polar orthorhombic (Pca21) HfO2 with Al on 6.25% of the cation sites and F on 3.12% of the anion sites, stress-free, one quasi-random Hf30Al2O62F2 cell, uniform polarization reversal with oxygen crossing the cation planes, through Pbcm; DFT (r2SCAN) (remark: the same calculation in r2SCAN+rVV10 missed its lab check; real films switch at far lower fields); Ec (intrinsic, max. path slope, forward): 16.5 MV/cm; intrinsic switching field from the maximum slope of the energy path, backward: 14.8 MV/cm
stack of α-In2Se3 (fourfold side down), α-In2Se3 (fourfold side down) and α-In2Se3 (fourfold side up) (bottom to top) in AbBcA CaAbC BaCcB stacking, bottom-up stacking notation, uppercase anions; optB86b-vdW (remark: not checked against measurements; rough, as the gap is nearly or fully closed); site-averaged electrostatic potential difference φ_2 − φ_1 (layers indexed bottom to top): -780.7 mV; site-averaged electrostatic potential difference φ_3 − φ_2 (layers indexed bottom to top): 60.5 mV
bare Mo(110), MoCl5 adsorbed on a full inhibitor layer of bis(dimethylamino)dimethylsilane (bound by SiMe2(NMe2)2 → SiC6H17N2* + ½ H2; 2.0 per nm²), less one molecule per cell,, 1.54 nm² cell; transition-state theory on optB88-vdW//r2SCAN+rVV10 (remark: not checked against measurements; its electronic state is in doubt; the inhibitors move aside, over an unknown barrier; with estimated vibrations); Arrhenius desorption activation energy of the intact molecule at 400 °C: 6.24 eV; log10 of the molecular desorption rate constant in s⁻¹ at 250 °C: -42.1; log10 of the molecular desorption rate constant in s⁻¹ at 400 °C: -28.6; log10 of the molecular desorption rate constant in s⁻¹ at 550 °C: -20.1
w-aluminum nitride, Al-site C, charge -1, atom: C with 3 N at 1.58 to 1.59 Å and 2 Al at 2.21 to 2.23 Å, part of the defect; HSE06 ΔSCF on r2SCAN geometries (remark: such values missed their lab check); C 1s core-level binding energy shift relative to substitutional C on the N site in charge state -1: 5.52 eV
O interstitial in 2:3:1 (In:Ga:Zn) amorphous In-Ga-Zn oxide, at a site where it relaxes in charge state 0 to a peroxide ion, with O–Ga bonds of 1.93 and 1.96 Å on one O and 2.00 and 2.07 Å on the other; HSE06 (relaxed in HSE06) (remark: a learned potential made the glass; not checked against measurements, and a related check on crystals missed; one site in one model; includes a lasting rearrangement of the glass); trap depth Ec − Et (1-/0): 0.33 eV; trap depth Ec − Et (2-/1-): 1.43 eV; trap level Et − Ev (2-/0): 1.80 eV; trap level Et − Ev (1-/0): 2.35 eV; trap level Et − Ev (2-/1-): 1.25 eV
monoclinic HfO2(-111) hydroxylated to 2.3 bridged and 2.3 terminal OH groups/nm², C atom (bonded to 3 H and C; one of 2 alike) of intact adsorbed AlMe2(OiPr), adsorbed at an areal density of 0.76/nm²; r2SCAN on r2SCAN+rVV10 geometries; net Bader charge of the carbon atom in the ground state: 0.05 e; Bader atomic charge q(C) in the core-hole final state, hole charge counted: -1.09 e; screening electrons gained by the adsorbate with the core hole (Bader count, which overstates charge transfer): 0.11; range of initial-state C 1s core-level shifts among like atoms (max − min): 0.08 eV
gas-phase reaction BMe2(NEtMe) → BHMe2 + MeN=CHMe; PBE0-D3(BJ); magnitude of the imaginary frequency at the transition state: 264 cm^-1; C···H separation in the TS structure for the bond undergoing scission: 1.914 angstrom; B···N separation in the TS structure for the bond undergoing scission: 1.712 angstrom; dTS(B-H), forming bond: 1.265 angstrom
gas-phase reaction Te(tBu)2 + HF → Te(tBu)F + isobutane; ωB97M(2)//PBE0-D3(BJ) (remark: not checked against measurements); enthalpy change of the reaction at 298 K: 1.1 kJ mol⁻¹